DFT results

DD-r2SCAN run on monoclinic hafnium oxide, complex of a vacant oxygen site and hafnium-site titanium, on the O site with 4 Hf neighbours at a mean 2.20 Å, net spin 1 μB at charge -1 and 2 μB at charge -2 (remark: such barriers missed their lab check, and real ones can be far lower) finished: Marcus barrier for electron capture in charge state -1 = 0.01 eV
r2SCAN meta-GGA run on 4H-silicon carbide, ruthenium interstitial, net spin 0 μB at charge +2 and 1 μB at charge +1 (remark: the carrier changes its orbital on the way; such barriers missed their lab check, and real ones can be far lower) finished: Marcus barrier for electron capture in charge state +2 = 0.33 eV, classical barrier for hole capture at charge state +1 (configuration-coordinate diagram) = 0.82 eV, Marcus barrier for valence-band hole capture by the +1 charge state = 1.62 eV
HSE06 hybrid DFT run on beta-gallium oxide in #12, gallium-site cadmium, on the Ga site with 6 O neighbours at a mean 2.00 Å, net spin 1 μB at charge 0 and 0 μB at charge -1 (remark: the host also self-traps holes; such barriers missed their lab check, and real ones can be far lower) finished: Marcus barrier for valence-band hole capture by the -1 charge state = 0.01 eV
r2SCAN meta-GGA run on α-alumina, aluminum-site mercury, net spin 2 μB at charge +1 and 1 μB at charge 0 (remark: the carrier changes its orbital on the way; such barriers missed their lab check, and real ones can be far lower) finished: Marcus barrier for valence-band hole capture by the 0 charge state = 0.01 eV